r2SCAN predicts that monoclinic Ca7LaPt2 (space group C2/m) (wavelength: 633, thickness: 10) has a mean absorption of a small sphere in water from 400 to 700 nm of 59.9 μm² per μm³, a mean absorption of a small sphere in water from 700 to 1350 nm of 6.2 μm² per μm³ and a mean ε2 of the transitions between bands from 800 to 2500 nm of 32.8. r²SCAN+U predicts that monoclinic Ca2AgNi2(AsO4)3 (space group P2_1/c) has a density of 4.84 g/cm³ and an energy above competing phases of -8 meV/atom. r2SCAN gives tetragonal LiAgAl2S4 (space group I-4) a calculated band gap of 3.3 eV. r²SCAN, with independent particles gives PrRe2Al2C (space group P4/mmm) a film's extinction coefficient k at 365 nm of 2.37 and a film's refractive index n at 365 nm of 2.76. r2SCAN gives the (103) surface of V2ReH (space group I-4m2) a surface energy of 2.6 J/m². r²SCAN+rVV10 predicts that monoclinic HgMo3Se6 (space group C2/m) has a volume of 23 Å³ per atom. r²SCAN+rVV10 predicts that a (113)-oriented surface of tetragonal ordered ScGa0.5Al2.5 (space group P4/mmm) has a surface energy of 1.6 J/m². r2SCAN predicts that Nb2RuS6 (space group Cm) has a density of 4.49 g/cm³, an energy above competing phases of -36 meV/atom and a cohesive energy of 5.18 eV/atom. r2SCAN predicts that RbNaMgCl4 (space group Pmc21) has a shear modulus of 15 GPa and a Young's modulus of 38 GPa. r2SCAN predicts that MgGe3O6 (space group P312) (temperature: 300) has a lattice thermal conductivity in its best direction at 300 K by the Boltzmann equation in r2SCAN of 35.28 W/(m K), a mean lattice thermal conductivity with one isotope of each element at 300 K by the Boltzmann equation in r2SCAN of 32.15 W/(m K), a share of the heat-carrying phonons' scattering that is by four-phonon collisions at 300 K by the Boltzmann equation in r2SCAN of 2.3 %, a free path beyond which half of the heat is carried at 300 K by the Boltzmann equation in r2SCAN of 183.2 nm, a lattice thermal conductivity along a at 300 K by the Boltzmann equation in r2SCAN of 35.28 W/(m K) and a lattice thermal conductivity along b at 300 K by the Boltzmann equation in r2SCAN of 35.28 W/(m K). DD-r²SCANH with spin-orbit coupling predicts that rhombohedral NaBaTiNbO6 (space group R3m) has an excess of the least direct gap over the band gap by DD-r2SCANH of 0.00 eV. Boltzmann equation in PET-MAD, on a structure that the potential relaxed and DFT didn't gives orthorhombic KCuCdTe2 (space group Pnma) (temperature: 300) a mean width of the phonons, as a share of their frequency, at 300 K by the Boltzmann equation in a learned potential of 39.05 %.